Simulation summary

reaction MoCp2Cl2* → MoCpCl2* + (Cp)* on Mo(110) precovered with 9.1 CO per nm², in-plane cell area 1.75 nm² by optB88-vdW//rev-vdW-DF2 (remark: the same calculation in rev-vdW-DF2 missed its lab check on clean surfaces' barriers; the barrier may be far too high, as the path may not begin at the reactant's lowest pose; any barrier to entering the layer is left out; no saddle, and the path may rise further) -> E_max(proposed path) − E(gas-phase reactant) -0.99 eV
reaction Ir(C2H4)2(acac)* → Ir(C2H4)2* + acac* on Ir(211) precovered with 4.4 Al per nm², 1.82 nm² cell, acac: acetylacetonate by RPBE//rev-vdW-DF2 (remark: the barrier may be far too high, as the path may not begin at the reactant's lowest pose; no saddle was found on the path) -> E_max(proposed path) − E(gas-phase reactant) -0.75 eV
Si3H8* → SiH3SiH2* + SiH3* on silicon-terminated tetragonal MoSi2(112) with 14.5 preadsorbed F/nm², in-plane cell area 1.24 nm² by rev-vdW-DF2 (remark: this method missed its lab check on clean surfaces' barriers; the layer has a lower arrangement that the search missed; the surface itself rearranges; counts from the reactant's rearranged layer; may include a further rebuilding of the surface; no saddle, and the path may rise further) -> E_max(proposed path) − E(gas-phase reactant) 1.96 eV
the reaction Ti(CH3)2Cp2* → Ti(CH3)Cp2* + CH3* on Si-terminated C54-TiSi2(111) precovered with 5.5 I per nm², 1.82 nm² cell by rev-vdW-DF2 (remark: this method missed its lab check on clean surfaces' barriers; any barrier to entering the layer is left out; no saddle, and the path may rise further) -> E_max(proposed path) − E(gas-phase reactant) -0.41 eV